Q: What does r²SCAN give for orthorhombic CoK2P2 (space group Cmcm) (remark: the magnetic order is undecided)?
A: The total magnetic moment per atom is 0.20 μB/atom.

Q: What does HSE06 give for trigonal AgAlS2 (silver aluminum sulfide) (space group P3m1)?
A: The total magnetic moment per atom is 0.00 μB/atom.

Task: estimate the HSE06 result for rhombohedral MnO6Ti2Zn (space group R3).
Answer: computed minimum direct band gap 3.14 eV

Q: What does r²SCAN give for hexagonal Bi3Hf2Lu3 (space group P6_3/mcm)?
A: The mean atomic volume is 25.1 Å^3/atom.

Q: What does r2SCAN+rVV10 give for KLiPbCl6 (space group R3)?
A: The enthalpy of formation is -1.45 eV atom⁻¹.

Q: What does r2SCAN+U give for orthorhombic Co2NaO6Te (space group Fdd2) (remark: the magnetic order is undecided)?
A: The total magnetic moment per atom is 0.30 μB/atom.

Task: estimate the GGA-PBE result for UPt2B (space group P6222).
Answer: enthalpy of formation -0.52 eV atom⁻¹

Task: estimate the r²SCAN result for monoclinic HfO6Zr2 (space group C2/c).
Answer: computed E_g 4.76 eV

Task: estimate the r²SCAN result for monoclinic BiNaO8S2 (space group C2/m).
Answer: enthalpy of formation -1.61 eV atom⁻¹

Q: What does r2SCAN+rVV10 give for rhombohedral MoSiTe3 (space group R-3)?
A: The maximum magnetic moment on an individual atom is 2.19 μB, the saturation magnetisation μ_0M_s is 0.00 T and the energy by which FM order is favored over the best competing order is -111 meV per magnetic atom.

Q: What does DD-r2SCANH with spin-orbit coupling give for tetragonal Br7NbTa2 (space group I4/mmm)?
A: The bandgap difference (lowest direct − fundamental, DD-r2SCANH) is 0.00 eV.

Task: estimate the r2SCAN+U result for tetragonal Co3O8Rb4 (space group P-4).
Answer: maximum magnetic moment on an individual atom 2.87 μB, saturation magnetisation μ_0M_s 0.00 T and energy by which FM order is favored over the best competing order -287 meV per magnetic atom

Q: What does r²SCAN give for rhombohedral Ag3In2Sm (space group R3m) (remark: 4f levels left out)?
A: The computed E_g is 0.00 eV.

Q: What does HSEsol give for hexagonal AsCa (space group P-62m)?
A: The computed minimum direct band gap is 1.51 eV, the density ρ is 3.70 g/cm3 and the signed distance to the hull of all other phases (positive above) is -40 meV per atom.

Q: What does HSE06 give for orthorhombic Li2N2Ti (space group Ibam)?
A: The computed E_g is 3.32 eV.

Q: What does r2SCAN+U give for monoclinic FeMoO6Sm2 (space group P2_1/c) (remark: 4f levels left out)?
A: The computed E_g is 1.40 eV.